Computed values

crystal  symmetry  system  method  remark  result
one Ca atom on substrate-free monolayer 1H-WS2 with one vacant W site  -  adsorption configuration, supercell of 80 atoms excluding the adatom  HSE06+rVV10 on r²SCAN+rVV10 geometries  -  HOMO energy relative to the vacuum level on the atom's side -4.76 eV; E_LUMO vs. vacuum level on the side with the atom -3.99 eV
monoclinic ZrO2  No. 14  boron at an interstitial site, at the energy minimum of the migration path  r2SCAN  a rival form or path lies close; not checked against measurements  ΔV_rel (q = +3, EF = EV) 5.3 Å3; relaxation volume of the defect with charge +3, electron chemical potential at the CBM 5.6 Å3
monoclinic Al1 Cu1  No. 12  off-stoichiometric, +0.2 at.% Cu, cell angle beta = 125 deg  r²SCAN + transition-state theory with r²SCAN vibrations  this method missed its lab check on diffusion in compounds; leaves out a mechanism that could be faster; a lower path may exist  activation energy for net-transport (not tracer) diffusion of Cu along the a axis at 300 °C 2.07 eV; lg D of Cu parallel to a at 100 °C, mass-transport diffusivity rather than tracer diffusivity, D in cm² s⁻¹ -27.7; lg D of Cu parallel to a at 300 °C, mass-transport diffusivity rather than tracer diffusivity, D in cm² s⁻¹ -18.0; lg D of Cu parallel to a at 400 °C, mass-transport diffusivity rather than tracer diffusivity, D in cm² s⁻¹ -15.3; D0 of Cu along the a axis for net transport (not tracer diffusion) 2 cm²/s; Va of D_Cu parallel to the a-axis (net-transport diffusivity, not tracer) 0.72 atomic volumes
porous carbon-doped oxide (SiCOH) with a methyl-to-silicon ratio of 2:3 (Si27C18O45H54 supercell)  -  reaction Si-CH3 + H2O → Si-OH + CH4 of one molecule with one Si-CH3 bond, one bond chosen for a low TS, 1.84 Å long, coordination 3 O + 1 C at the attacked Si and 3 H + 1 Si at the leaving C, angles to the bond at that C 110°, 111°, 111°  r²SCAN+rVV10  barely checked against measurements; the glass is a bond-switching model; probably about 0.2 eV too low, to judge by coupled cluster on molecules; includes a lasting rearrangement of the glass  saddle-point energy (isolated molecule + pristine glass taken as zero) 1.57 eV